LDA run on tetragonal Ag6InSi in P4/mmm, tetragonal finished: density of states within about 0.2 eV of the Fermi energy = 0.266 states/eV per atom
PET-OMat-S (machine-learned potential) run on tetragonal MnPt6Ni5 in P4/mmm, tetragonal finished: C44 = 115.4 GPa
PET-OMat-S+D3(BJ) (machine-learned potential) run on HfZrS2Se2, sheet finished: softest optical mode frequency at q = 0 (negative if unstable) = 51.90 cm-1
Stillinger-Weber (force field) run on Zn5S4Se in R3m finished: compression modulus = 83 GPa
GGA-PBEsol run on hexagonal InC in P63mc, hexagonal, with the lattice vectors of InN finished: calculated band gap E_g = 0.00 eV
GGA-PBEsol run on tetragonal LaCoPtSi2 in I-4m2, tetragonal finished: mean atomic volume = 16.8 Å³ per atom
r²SCAN run on HfTiO4 in P-421m, -0.5% uniaxial strain along [100] (remark: doubtful) finished: CBM effective mass = 3.57 m_e
GGA-PBEsol run on orthorhombic GaAl2As3 in Imm2, orthorhombic finished: calculated band gap E_g = 1.33 eV
LDA run on trigonal Co2AlPb2 in P-3m1, trigonal, biaxially strained by -1% in the (0001) plane finished: density of states within about 0.2 eV of the Fermi energy = 0.839 states/eV per atom, strain-induced change in total energy = 2.117 meV atom⁻¹, mean biaxial stress (tension positive) = -1.640 GPa
GGA-PBE run on rhombohedral Ag3AsSe3 in R3c, rhombohedral, biaxially strained by -2% in the (0001) plane finished: calculated smallest direct gap = 1.045 eV
GGA-PBE run on rhombohedral KLiNb2O6 in R3m, rhombohedral, biaxially strained by +1.6% in the (0001) plane (remark: doubtful) finished: harmonic average of the effective mass of holes over crystal directions = 2.423 m_e
SevenNet-0 (machine-learned potential) run on orthorhombic MgGe2O5 in Cmcm, orthorhombic finished: E_f = -1.93 eV/atom